DFT results

DFT-r2SCAN run on La₅O₅(O₂)₃ (space group Cm) finished: density = 5.70 g/cm³, energy above competing phases = 63 meV/atom, cohesive energy = 6.07 eV/atom
DFT-PBEsol run on Y5Ni8Rh4 (space group I-4m2) finished: density = 8.09 g/cm³, energy above competing phases = 109 meV/atom, states at Fermi level = 0.93 per eV per atom
optB86b-vdW run on InAsS (space group P3m1) finished: density = 4.81 g/cm³, energy above competing phases = 50 meV/atom
DFT-r2SCAN run on V5O4 (space group C2/m) finished: density = 5.85 g/cm³, energy above competing phases = 59 meV/atom, cohesive energy = 5.82 eV/atom
DFT-r2SCAN run on Zn (space group Fm-3m) finished: density = 7.59 g/cm³, cohesive energy = 1.44 eV/atom, states at Fermi level = 0.29 per eV per atom; vs measured: Zn (P63/mmc): cohesive energy = 131 kJ/mol (heat of atomization); Zn (hcp, P63/mmc): density = 7133 kg/m³ (298 K)
r2SCAN+rVV10 run on MgAlBO4 (space group Pnma) finished: density = 3.49 g/cm³, energy above competing phases = -12 meV/atom, cohesive energy = 6.38 eV/atom; vs measured: density = 3.46 g/cm³ (sinhalite, single crystal)
DFT-r2SCAN run on LiTiRhGe (space group F-43m) finished: density = 7.03 g/cm³, energy above competing phases = -84 meV/atom, cohesive energy = 4.67 eV/atom
DFT-r2SCAN run on Si₅O(AsO₄)₆ (space group R-3) finished: density = 3.47 g/cm³, energy above competing phases = 32 meV/atom, cohesive energy = 5.03 eV/atom
DFT-r2SCAN run on Mg₂V₄B₉ (space group R-3m) finished: density = 4.20 g/cm³, cohesive energy = 5.81 eV/atom, states at Fermi level = 0.412 per eV per atom
DFT-r2SCAN run on CsTaTeO₆ (space group P4₁22) finished: density = 6.48 g/cm³, energy above competing phases = -84 meV/atom, cohesive energy = 5.28 eV/atom
DFT-r2SCAN run on LiTaO₂ (space group P-6m2) finished: density = 9.54 g/cm³, energy above competing phases = 16 meV/atom, cohesive energy = 6.35 eV/atom
DFT-r2SCAN run on LaPd2 (space group Fd-3m) finished: density = 9.72 g/cm³, energy above competing phases = 57 meV/atom, cohesive energy = 4.85 eV/atom, states at Fermi level = 0.41 per eV per atom